Simulation summary

When Ba4YNp3O12 (space group C2/m) is calculated with r2SCAN+U, the hull distance is 22 meV/atom and the ρ_calc is 7.58 g/cm^3. We ran r²SCAN on ZnNi6La2Ge (space group #12) and found that its absolute value of the nuclear quadrupole coupling constant of zinc is 28.2 MHz, its highest Zn NQR frequency is 8.46 MHz, its principal component of the electric field gradient at the germanium site is -7.59 ×10²¹ V/m², its η_Q(Ge) is 0.93, its absolute value of the nuclear quadrupole coupling constant of germanium is 36.0 MHz and its highest Ge NQR frequency is 5.55 MHz. We ran r²SCAN on GaRhZr4 (space group #97) and found that its imaginary part of the dielectric constant due to interband transitions at 3 eV is 15 and its imaginary part of the dielectric constant due to interband transitions at 5 eV is 9.4. When Ga2ZnTi6 (space group #12) is calculated with r²SCAN, the principal component of the electric field gradient at the zinc site is -1.38 ×10²¹ V/m², the η_Q(Zn) is 0.65, the absolute value of the nuclear quadrupole coupling constant of zinc is 4.06 MHz, the highest Zn NQR frequency is 1.14 MHz, the principal component of the electric field gradient at the gallium site is 7.81 ×10²¹ V/m² and the η_Q(Ga) is 0.60. When Bi2Ag2Ba (space group #11) is calculated with r2SCAN+rVV10, the minimum silver–bismuth bond distance d_min is 2.79 Å and the minimum barium–silver bond distance d_min is 3.54 Å. When Pd3Zr2Mg2 (space group #160) is calculated with r²SCAN, the imaginary part of the dielectric constant due to interband transitions at 0.5 eV is 81, the imaginary part of the dielectric constant due to interband transitions at 0.75 eV is 82, the imaginary part of the dielectric constant due to interband transitions at 1 eV is 44, the imaginary part of the dielectric constant due to interband transitions at 1.25 eV is 24, the imaginary part of the dielectric constant due to interband transitions at 1.5 eV is 16 and the imaginary part of the dielectric constant due to interband transitions at 2 eV is 16. When V2Sr5N6 (space group #15) is calculated with r²SCAN, the C11 is 146 GPa, the C12 is 64.2 GPa, the C13 is 49.2 GPa, the C22 is 114 GPa, the C23 is 65.8 GPa and the C33 is 154 GPa. We ran r²SCAN on BaVF7 (space group P21/m) and found that its average volume per atom is 14 Å3/atom.